According to r2SCAN, a Zn atom (bonded to 5 O; 3.84 Å from the defect) at an O vacancy (charge 0; the missing O was bonded to 3 Ga; nearest metals Ga at 1.5 Å, Ga at 1.6 Å, Ga at 2.8 Å, Ga at 3.1 Å and Ga at 3.7 Å) in amorphous Ga-Zn oxide (Ga:Zn = 5:1) (remark: such values missed their lab check; a learned potential made the glass) has a quadrupole coupling C_Q of ⁶⁷Zn of -11.0 MHz and a field-gradient asymmetry η of 0.58.
At the HSE06 on r²SCAN geometries level, a Zn atom (bonded to 4 O; 3.63 Å from the defect) at an O vacancy holding one H (charge -1; as H on metal; the missing O was bonded to 4 Zn; nearest metals Zn at 1.6 Å, Zn at 1.7 Å, Zn at 1.7 Å, Zn at 2.2 Å and Zn at 3.5 Å) in amorphous Ga-Zn oxide (Ga:Zn = 1:5) (remark: such values missed their lab check; a learned potential made the glass; metals trap two of the electrons, and in HSE06 such forms are almost never as stable as charge +1) shows a quadrupole coupling C_Q of ⁶⁷Zn of 27.1 MHz.
At the r2SCAN level, a Zn atom (bonded to 4 O; 2.87 Å from the defect) at interstitial H (charge +1; as a hydroxyl; nearest metals Ga at 2.4 Å, Zn at 2.4 Å, Zn at 2.5 Å, Zn at 2.9 Å and Zn at 3.0 Å) in a-GaZnO (Ga:Zn = 1:2) (remark: such values missed their lab check; a learned potential made the glass; includes a lasting rearrangement of the glass) shows a quadrupole coupling C_Q of ⁶⁷Zn of 16.7 MHz and a field-gradient asymmetry η of 0.76.
At the r2SCAN level, a Zn atom (bonded to 3 O; to 4 O without the defect; 3.84 Å from the defect) at an O vacancy holding two H (charge 0; as two H on metals; the missing O was bonded to 2 Ga and 1 Zn; nearest metals Ga at 1.7 Å, Ga at 2.9 Å, Ga at 3.1 Å, Zn at 3.6 Å and Ga at 3.7 Å) in amorphous Ga-Zn oxide (Ga:Zn = 1:1) (remark: such values missed their lab check; a learned potential made the glass; includes a lasting rearrangement of the glass) shows a quadrupole coupling C_Q of ⁶⁷Zn of 46.8 MHz and a field-gradient asymmetry η of 0.38.
According to LAK on r²SCAN geometries, a Zn atom (bonded to 4 O; 3.70 Å from the defect) at an O vacancy holding one H (charge +1; as H on metal; the missing O was bonded to 2 In and 2 Zn; nearest metals Zn at 1.9 Å, In at 2.3 Å, Zn at 2.6 Å, In at 2.7 Å and Zn at 3.1 Å) in a-InZnO (In:Zn = 1:2) (remark: such values missed their lab check; a learned potential made the glass) has a quadrupole coupling C_Q of ⁶⁷Zn of 15.5 MHz.
At the r2SCAN level, a Zn atom (bonded to 5 O; to 4 O without the defect; 3.44 Å from the defect) at interstitial H (charge -1; as H on metal; nearest metals Ga at 1.6 Å, In at 1.9 Å, Zn at 2.7 Å, Zn at 3.0 Å and Ga at 3.2 Å) in In-Ga-Zn oxide (amorphous, 2:1:3 metal atomic ratio) (remark: such values missed their lab check; a learned potential made the glass; usually not the lowest form at this charge) shows a quadrupole coupling C_Q of ⁶⁷Zn of 13.5 MHz and a field-gradient asymmetry η of 0.78.
At the r2SCAN level, a Zn atom (bonded to 4 O; 3.67 Å from the defect) at an O vacancy (charge 0; the missing O was bonded to 2 In and 2 Zn; nearest metals Zn at 1.8 Å, In at 2.2 Å, In at 2.2 Å, Zn at 2.4 Å and Zn at 3.1 Å) in a-InZnO (In:Zn = 1:3) (remark: such values missed their lab check; a learned potential made the glass; it may ionize in a larger cell) shows a quadrupole coupling C_Q of ⁶⁷Zn of -19.1 MHz and a field-gradient asymmetry η of 0.31.
According to r²SCAN with semicore states, a Zn atom (bonded to 5 O at 1.96 to 2.28 Å) in In-Ga-Zn oxide (amorphous, 1:3:6 metal atomic ratio) (defect-free, quenched sample 6) (remark: such values missed their lab check; a learned potential made the glass; the sign means little, as η is near 1) has a quadrupole coupling C_Q of ⁶⁷Zn of 15.4 MHz.
At the r2SCAN level, a Zn atom (bonded to 4 O; 3.57 Å from the defect) (the higher in coupling of 2 such) at an O vacancy (charge 0; the missing O was bonded to 1 In and 3 Zn; nearest metals Zn at 1.7 Å, Zn at 1.7 Å, Zn at 1.7 Å, In at 2.5 Å and In at 3.4 Å) in amorphous In-Zn oxide (In:Zn = 1:5) (remark: such values missed their lab check; a learned potential made the glass) shows a quadrupole coupling C_Q of ⁶⁷Zn of 33.4 MHz and a field-gradient asymmetry η of 0.37.
At the r2SCAN level, a Zn atom (bonded to 4 O and 1 H; to 4 O without the defect; 2.09 Å from the defect) at an O vacancy with one H 2.3 Å away (charge -1; as H on metal; the missing O was bonded to 1 In and 3 Zn; the metals nearest to the vacant site are In at 1.5 Å, Zn at 1.7 Å, Zn at 1.9 Å, Zn at 2.4 Å and Zn at 3.4 Å) in a-InZnO (In:Zn = 1:1) (remark: such values missed their lab check; a learned potential made the glass; it may ionize in a larger cell; metals trap two of the electrons, and in HSE06 such forms are almost never as stable as charge +1) shows a quadrupole coupling C_Q of ⁶⁷Zn of 17.4 MHz and a field-gradient asymmetry η of 0.79.
According to r²SCAN with semicore states, a Zn atom (bonded to 4 O at 1.93 to 2.00 Å) in a-GaZnO (Ga:Zn = 2:1) (defect-free, quenched sample 5) (remark: such values missed their lab check; a learned potential made the glass; the sign means little, as η is near 1) has a quadrupole coupling C_Q of ⁶⁷Zn of 8.6 MHz.
According to LAK on r²SCAN geometries, a Zn atom (bonded to 4 O; 2.77 Å from the defect) at an O vacancy holding two H (charge +2; as one H on metal and a hydroxyl; the missing O was bonded to 1 Ga and 2 Zn; nearest metals Ga at 1.9 Å, Zn at 2.0 Å, Zn at 2.5 Å, Ga at 3.3 Å and Zn at 3.4 Å) in In-Ga-Zn oxide (amorphous, 1:1:2 metal atomic ratio) (remark: such values missed their lab check; a learned potential made the glass) has a quadrupole coupling C_Q of ⁶⁷Zn of 29.9 MHz.
At the LAK on r²SCAN geometries level, a Zn atom (bonded to 4 O; to 5 O without the defect; 3.08 Å from the defect) at an O vacancy holding two H (charge +2; as one H on metal and a hydroxyl; the missing O was bonded to 4 Zn; nearest metals Zn at 1.9 Å, Zn at 1.9 Å, Zn at 2.0 Å, Zn at 2.0 Å and Ga at 3.6 Å) in In-Ga-Zn oxide (amorphous, 5:1:6 metal atomic ratio) (remark: such values missed their lab check; a learned potential made the glass) shows a quadrupole coupling C_Q of ⁶⁷Zn of 33.4 MHz.
At the LAK on r²SCAN geometries level, a Zn atom (bonded to 4 O at 1.89 to 2.16 Å) in a-InZnO (In:Zn = 2:1) (defect-free, quenched sample 6) (remark: such values missed their lab check; a learned potential made the glass) shows a quadrupole coupling C_Q of ⁶⁷Zn of 24.1 MHz.
At the r2SCAN level, a Zn atom (neighbours O at 1.85, 1.86 and 2.01 Å; nearest metal Zn at 2.86 Å; 2.15 Å from the defect) at an O vacancy (charge +2; the missing O was bonded to 1 In and 3 Zn; nearest metals Zn at 1.8 Å, Zn at 2.0 Å, Zn at 2.2 Å, In at 2.4 Å and Ga at 3.5 Å) in In-Ga-Zn oxide (amorphous, 1:1:4 metal atomic ratio) (remark: such values missed their lab check; a learned potential made the glass; the sign means little, as η is near 1) shows a quadrupole coupling C_Q of ⁶⁷Zn of 44.4 MHz and a field-gradient asymmetry η of 0.92.
At the LAK on r²SCAN geometries level, a Zn atom (bonded to 4 O; 3.40 Å from the defect) at interstitial H (charge +1; as a hydroxyl; nearest metals Ga at 2.4 Å, In at 2.6 Å, Zn at 2.7 Å, Ga at 2.9 Å and Zn at 3.4 Å) in low-density a-InGaZnO4 model with ρ = 5.24 g·cm⁻³ (remark: such values missed their lab check; a learned potential made the glass) shows a quadrupole coupling C_Q of ⁶⁷Zn of 19.7 MHz.